revPBE predicts that a nanosheet of hafnium diselenide has an E_vac − E_CBM of 4.8 eV.
PET-OMat-S (machine-learned potential) gives PbSiC2 [P3m1, no. 156] (-1.5% biaxial strain in the (10-10) plane) (remark: without LO-TO splitting) a highest optical phonon frequency at Γ of 800 cm⁻¹.
MS2 gives gallium [Cmce, no. 64] (-3.6% biaxial strain in the (001) plane, other dimensions held) a DOS near EF (about ±0.2 eV) of 0.178 states/eV per atom.
PBEsol gives the indium gallium antimonide InGaSb2 [Pmmn, no. 59] a formation energy from the elements of 0.1 eV/atom.
PBE predicts that the hafnium vanadium oxide HfV3O8 [Immm, no. 71] has a DOS near EF (about ±0.4 eV) of 0.482 states/eV per atom, a spin polarization near the Fermi level of 95.08 % and a largest single-site spin moment (m_max) of 0.854 Bohr magnetons.
r2SCAN gives intermetallic Ag2CuSn [Pm, no. 6] (+1.2% biaxial strain in the (001) plane) a DOS near EF (about ±0.2 eV) of 0.271 states/eV per atom and an average in-plane stress (σxx + σyy)/2 (tensile > 0) of 0.964 GPa.
r2SCAN predicts that rock-salt KBr [Fm-3m] has a unit-cell parameter a of 6.608 Å, a density ρ of 2.739 g/cm3, an average distance from each atom to its closest neighbor of 3.304 Å, a shortest K–neighbor distance in the first coordination shell of 3.304 Å and a longest K bond length in the first coordination shell of 3.304 Å. Experiment gives it a = 6.59 Å (rock salt, single crystal, X-ray diffraction) and a density of 2.75 g/cm³ (rocksalt).
PBEsol predicts that the molybdenum rhenium sulfide MoReS4 [P-3m1, no. 164] (remark: doubtful: it includes the strain energy of another functional's geometry) has a formation energy from the elements of -0.7 eV/atom.
PBEsol predicts that NbSi6C7 [R3m, no. 160] has a density ρ of 3.777 g/cm3, an average distance from each atom to its closest neighbor of 1.904 Å, a unit-cell parameter a of 3.107 Å, a lattice parameter c of 54.50 Å and an average nearest-neighbor distance at the 4-coordinate Nb site of 2.064 Å.
LDA predicts that potassium sulfide [Fm-3m, no. 225] (remark: without LO-TO splitting) has a highest optical phonon frequency at Γ of 182 cm⁻¹.
PBE+D3(BJ) gives the hafnium zirconium sulfide Hf2ZrS6 [C2/m, no. 12] (+1% biaxial strain in the (001) plane) (remark: doubtful) a me* of 0.63 mₑ.
PBE predicts that a nanosheet of SnCdSSe (on the lattice of SnGeSSe) has an IP of 4.0 eV.
SevenNet-0 (machine-learned potential) predicts that B2 MgAg (+1.5% biaxial strain in the (111) plane) (remark: without LO-TO splitting) has a highest optical phonon frequency at Γ of 182 cm⁻¹.
PBEsol gives Zn2STe [R3m, no. 160] (+1.6% biaxial strain in the (0001) plane, other dimensions held) an average distance from each atom to its closest neighbor of 2.422 Å, a shortest Zn–neighbor distance in the first coordination shell of 2.323 Å and a longest Zn bond length in the first coordination shell of 2.638 Å.
GFN1-xTB (tight binding) predicts that the indium gallium nitride In3GaN4 [Pm, no. 6] (-1% biaxial strain in the (001) plane) has a strain energy of 1.527 meV atom⁻¹ and an average in-plane stress (σxx + σyy)/2 (tensile > 0) of -1.405 GPa.
PET-MAD-S 1.6 (machine-learned potential) gives Ga2AlAs2Sb [I-4m2] (-0.5% biaxial strain in the (001) plane) a min. optical phonon freq. at Γ (imag. as negative) of 69.16 cm⁻¹.